Calculated properties

| crystal | symmetry | case | theory | remark | effective mass of electrons [m_0] | experimental value |
|---|---|---|---|---|---|---|
| Ba$_2$ZrTiO$_6$ | Amm2, #38 | - | rev-vdW-DF2 | - | 0.68 | - |
| Pb$_2$SnTiO$_6$ | P4mm, #99 | - | PBEsol+U | - | 0.50 | - |
| Li$_6$SbBi | R-3m, #166 | (0001) plane strained biaxially by +1% | PBE | - | 0.33 | - |
| BaPbTi2O6 | Amm2 | - | PBEsol | - | 0.75 | - |
| monoclinic HfO2 | P21/c | - | SCAN | - | 1.30 | - |
| antifluorite Li2Te | Fm-3m | - | r2SCAN+D3(BJ) | - | 0.35 | - |
| CaCu2O4 | I41/a | - | r2SCAN | - | 2.71 | - |
| GeSi2N4 | Cc | -1% biaxial strain in the (001) plane | PBEsol | - | 0.72 | - |
| WMoO6 | P21/m | -2% uniaxial strain along [001] | PBE | - | 0.52 | - |
| GeSiN$_2$O | Cm, #8 | - | PBE | - | 0.45 | - |
| Ga2AlN3 | I-4m2 | - | r2SCAN | - | 0.22 | - |
| Al4TeSe2S | P3m1 | - | PBE+D3(BJ) | - | 0.64 | - |
| YScGaN$_3$ | P3m1, #156 | - | PBE | - | 0.37 | - |
| 4H-zinc monosulfide | - | (0001) plane strained biaxially by +1.5% | PBEsol+U | - | 0.17 | unstrained ZnS (phase not stated): electron mass 0.28 m_e (at Γ) |
| In2AlAs3 | Pm | - | r2SCAN | - | 0.06 | - |
| Ti$_2$N$_2$O | Cmc2$_1$, #36 | - | PBEsol | - | 0.91 | - |
| Sn$_3$SiO$_8$ | P2/m, #10 | P = 10 GPa | PBEsol | - | 0.25 | - |
| Al$_8$Se$_5$S$_3$ | P3m1, #156 | - | PBE+D3(BJ) | - | 0.79 | - |
| Ruddlesden–Popper Li$_2$SrTa$_2$O$_7$ | I4/mmm, #139 | in the unit cell of Li$_2$CaTa$_2$O$_7$ | PBEsol | - | 0.41 | - |
| Pb$_2$OF$_5$ | C2/m, #12 | - | PBEsol | - | 0.48 | - |
| MgSnO$_2$ | P4mm, #99 | - | rev-vdW-DF2 | doubtful | 0.53 | - |
| CaZn3O4 | I-42m | +1% uniaxial strain along [100], other dimensions held | LDA | - | 0.27 | - |
| Ge$_2$SiN$_4$ | I-42d, #122 | - | LDA | - | 0.33 | - |
| Zr$_3$HfO$_8$ | P-4m2, #115 | (001) plane strained biaxially by -2% | PBEsol | - | 0.86 | - |
| Hg2ZnTe3 | C2 | +1% biaxial strain in the (001) plane | GLLB-SC | doubtful | 0.32 | - |
| HfZrS$_3$O | Immm, #71 | Imm2 site ordering, fraction of unlike pairs = 57% | PBE | doubtful | 0.34 | - |
| Na$_2$ZnSiO$_4$ (sodium zinc orthosilicate) | Pc, #7 | ε$_{biax}$ = +2.4% in the (001) plane, all other strains zero | revPBE | - | 0.43 | - |
| MgGeZn$_4$O$_6$ | P3m1, #156 | - | PBEsol | - | 0.23 | - |
| CaAl$_2$HfO$_6$ | P4/mmm, #123 | - | revPBE | - | 0.61 | - |
| Cs$_4$ClBr$_3$ | Cmmm, #65 | (001) plane strained biaxially by -1% | PBE | - | 0.33 | - |
| HfGe$_3$O$_8$ | P-42m, #111 | - | optB88-vdW | - | 0.30 | - |
| Mg$_3$Cd$_2$O$_5$ | I4/mmm, #139 | (100) plane strained biaxially by -1.2% | LAK | - | 0.28 | - |